compound  symmetry  case  theory  remark  result
LiSnBr3  R3c  (11-20) surface, 3.6 Å film  rev-vdW-DF2  -  ionization potential 6.67 eV
ScZr₄Se₈  R3̄m  neutral Zr(Se) (4-fold site), periodic cell with 26 atoms  mBEEF  -  density of electronic states g(E) within roughly 0.4 eV on either side of the Fermi level 0.456 states/eV per atom
Ta₂SnO₆  C2/c  -  r2SCAN  -  calculated max. energy gap near E_F 2.445 eV; calculated energy gap between occupied and unoccupied states 2.445 eV
ZrRhAl2  P4/mmm  neutral Al vacancy, 32-atom cell, from the pure elements  HSE06  doubtful: it includes the strain energy of another functional's geometry  E_f 3.09 eV